First-principles data

When Rh(C2H4)2(acac) adsorbed on Rh(211) precovered with 7.9 O per nm² (1.78 nm² cell, acac: acetylacetonate) is calculated with optB88-vdW//rev-vdW-DF2 (remark: the same calculation in rev-vdW-DF2 missed its lab check on clean surfaces; the surface itself rearranges; it binds differently on the clean surface), the change in adsorption energy from the clean surface (positive if weaker) is 0.78 eV.
When NH3 adsorbed on a (110) molybdenum surface already carrying 2.3 ethylcyclopentadienyl ligands per square nanometer (supercell area of 1.75 nm²) is calculated with r²SCAN+rVV10//rev-vdW-DF2 (remark: the same calculation in rev-vdW-DF2 missed its lab check on clean surfaces; the clean surface's cell may differ in width), the change in adsorption energy from the clean surface (positive if weaker) is 0.56 eV.
When Ru(cod)(CO)3 adsorbed on Ru(0001) precovered with 1.3 cod per nm² (1.59 nm² cell, cod: 1,5-cyclooctadiene) is calculated with RPBE//rev-vdW-DF2 (remark: the same calculation in rev-vdW-DF2 missed its lab check on clean surfaces; an adsorbed state may be short-lived; a ligand is bound by another atom than usual), the change in adsorption energy from the clean surface (positive if weaker) is 0.33 eV.
We ran rev-vdW-DF2 on (CH3)3CNH2 adsorbed on Ir(111) precovered with 3.1 acac per nm² (1.61 nm² cell, acac: acetylacetonate) (remark: this method missed its lab check on clean surfaces; the layer rearranges into a higher form than its reference, and a lower one may exist; the layer has a lower arrangement that the search missed; the search may have missed a lower arrangement of the layer; the clean surface's cell may differ in width) and found that its change in adsorption energy from the clean surface (positive if weaker) is 1.13 eV.